Simulation summary

r2SCAN predicts that Fe3N2S (Cc) has a formation energy of -0.24 eV per atom. r²SCAN+U predicts that Ga4Ti3O12 (P1) (no spin) has a formation energy of -2.55 eV per atom. r²SCAN+rVV10 predicts that LaAl3O6 (Cmc21) has a formation energy of -3.39 eV per atom. r2SCAN gives Ti5Ge (C2/m) a formation energy of -0.25 eV per atom. r2SCAN predicts that K8MnGa7O16(OH)4 (P1) has a formation energy of -1.81 eV per atom. r²SCAN+U predicts that perovskite KVF3 (Pm-3m) has a formation energy of -3.07 eV per atom. r²SCAN+rVV10 gives Ti2Te3 (C2/m) a formation energy of -0.85 eV per atom. r2SCAN gives CaPt3P2F2 (C2/m) a formation energy of -1.81 eV per atom. r²SCAN+rVV10 gives MoGe3P5 (P23) a formation energy of -0.14 eV per atom. r2SCAN gives Ca2SiO4 (Pc) a formation energy of -3.03 eV per atom. When Ca2SiO4 (β, P21/c) is measured, the formation enthalpy is -2308.5 kJ/mol, or -3.418 eV/atom (298 K). r²SCAN+rVV10 gives LiAlH4 (P2/m) (no spin) a formation energy of -0.20 eV per atom. When LiAlH4 (P21/c) is measured, the formation enthalpy is -0.2009 eV/atom (298.15 K). r2SCAN predicts that AgCuFe2Se4 (I-4) has a formation energy of -0.33 eV per atom. r²SCAN+rVV10 predicts that Li2C2O4·8H2O (P-1) has a formation energy of -1.21 eV per atom. r2SCAN gives LaLu2N3 (P4mm) (no spin) a formation energy of -1.81 eV per atom. r²SCAN+U predicts that MnGa3O6 (P-1) has a formation energy of -2.12 eV per atom. r2SCAN gives Pt3C (C2/m) a formation energy of 0.09 eV per atom. r2SCAN gives BaNiC (P21/m) a formation energy of -0.01 eV per atom. r²SCAN+rVV10 gives NbMoMn3P5 (P63mc) a formation energy of -0.71 eV per atom. r²SCAN+rVV10 predicts that AgGaNb2S5 (P31m) has a formation energy of -0.99 eV per atom. r2SCAN gives La3B2 (C2/m) a formation energy of -0.29 eV per atom. r²SCAN+rVV10 predicts that ordered Cd0.75Zn0.25Se (P-43m) has a formation energy of -0.74 eV per atom. r2SCAN predicts that ordered Sc0.2Ga0.8N (Cmc21) has a formation energy of -0.87 eV per atom. r²SCAN+rVV10 gives In2RuMoSe6 (P1) a formation energy of -0.59 eV per atom. r²SCAN+rVV10 gives Zr2Te3F2 (P21/c) a formation energy of -2.08 eV per atom.